[WC] Cr3Si-type OsMo3: electronic density of states near the Fermi level (within about 0.2 eV) = 1.032 states/eV per atom